monoclinic zirconia, niobium–carbon complex (Nb(Zr)–C(O)), charge 0, spin 1/2, on the O site with 4 Zr at a mean 2.21 Å, about C1 symmetry, nucleus: Zr with 6 O at 2.04 to 2.32 Å and 1 C at 2.27 Å, 2.27 Å from the atom with the most spin
functional: DD-PBE0 on HSE06 geometries
remark: hardly checked against measurements for such a metal; this charge is never the stable one; the isotropic part is numerically unsure by about 3 MHz; the isotropic part lacks core polarization
isotropic ⁹¹Zr HFCC: -23.5 MHz

alpha-alumina in #167, zirconium–chlorine complex (Zr(Al)–Cl(O)), charge 0, spin 1, about C1 symmetry, nucleus: Zr with 5 O at 2.11 to 2.31 Å and 1 Cl at 2.35 Å, part of the defect and with the most spin
functional: HSE06
remark: hardly checked against measurements for such a metal; the ground state is unsure; much of the isotropic part may be the PAW potential's error; the isotropic part is numerically unsure by about 3 MHz; the orbital term is left out, and may be large; the isotropic part lacks core polarization
isotropic ⁹¹Zr HFCC: 100 MHz